Calculated properties

compound, case, functional, result
gaseous Hf(MeCp)2⁺, "doublet, cation of: bis(methylcyclopentadienyl)hafnium", ωB97X-D3(BJ), Hirshfeld charge on Hf 0.68 e; Hirshfeld charge on each methylcyclopentadienyl ligand 0.16 e; Hirshfeld spin population on the Hf atom 0.74; Hirshfeld spin population on each methylcyclopentadienyl ligand 0.13
gaseous Hf(tBu)Cl3⁺, "doublet, cation of: (tert-butyl)trichlorohafnium", ωB97X-D3(BJ), Hirshfeld charge on Hf 0.69 e; Hirshfeld charge on the tert-butyl group 0.60 e; Hirshfeld charge on each Cl atom -0.10 e; Hirshfeld spin population on the Hf atom 0.17; Hirshfeld spin population on the tert-butyl ligand 0.80; lowest Hirshfeld spin population (Nα − Nβ) on one Cl atom 0.00
gaseous HfS2, name: hafnium disulfide, ωB97X-D3(BJ), Hirshfeld charge on Hf 0.82 e; Hirshfeld charge on each S atom -0.41 e
gaseous HfCp(OMe)2, name: (cyclopentadienyl)dimethoxohafnium, ωB97X-D3(BJ), Hirshfeld charge on Hf 0.53 e; cyclopentadienyl Hirshfeld charge q(Cp) -0.08 e; Hirshfeld q(OMe) per ligand -0.22 e; Hirshfeld spin population on the Hf atom 0.84; Hirshfeld α − β electron population of the cyclopentadienyl ligand 0.13; ρ_spin(Hirshfeld) per OMe ligand 0.01
gaseous HfF4(AsH3)⁺, "doublet, in loosely held pieces, cation of: (arsine)tetrafluorohafnium", ωB97X-D3(BJ), Hirshfeld charge on Hf 1.12 e; least positive Hirshfeld partial charge among the fluorine atoms -0.24 e; most positive fluorine Hirshfeld atomic charge -0.23 e; Hirshfeld spin population on the Hf atom 0.01; lowest Hirshfeld spin population (Nα − Nβ) on one F atom 0.00; highest F Hirshfeld spin population 0.06
gaseous Hf(SMe)4, name: tetrakis(methanethiolato)hafnium, ωB97X-D3(BJ), Hirshfeld charge on Hf 0.46 e; Hirshfeld charge on each methanethiolato ligand -0.11 e
gaseous Hf(MeCp)2Me(OMe), name: methoxo(methyl)bis(methylcyclopentadienyl)hafnium, ωB97X-D3(BJ), Hirshfeld charge on Hf 0.56 e; least positive Hirshfeld charge on one methylcyclopentadienyl ligand -0.05 e; most positive Hirshfeld charge on one methylcyclopentadienyl ligand -0.03 e; Hirshfeld fragment charge of the CH3 ligand -0.25 e; Hirshfeld (stockholder) charge of coordinated methoxide -0.23 e
gaseous HfF4(PMe3)⁺, "doublet, cation of: tetrafluoro(trimethylphosphine)hafnium", ωB97X-D3(BJ), Hirshfeld charge on Hf 1.03 e; least positive Hirshfeld partial charge among the fluorine atoms -0.25 e; most positive fluorine Hirshfeld atomic charge -0.24 e; Hirshfeld charge on the trimethylphosphine ligand 0.96 e; Hirshfeld spin population on the Hf atom 0.05; lowest Hirshfeld spin population (Nα − Nβ) on one F atom 0.00
gaseous HfCpF, name: (cyclopentadienyl)fluorohafnium, ωB97X-D3(BJ), Hirshfeld charge on Hf 0.45 e; cyclopentadienyl Hirshfeld charge q(Cp) -0.14 e; Hirshfeld charge on F -0.31 e
gaseous HfF3Cl, name: chlorotrifluorohafnium, ωB97X-D3(BJ), Hirshfeld charge on Hf 0.96 e; Hirshfeld charge on each F atom -0.26 e; Hirshfeld charge on Cl -0.19 e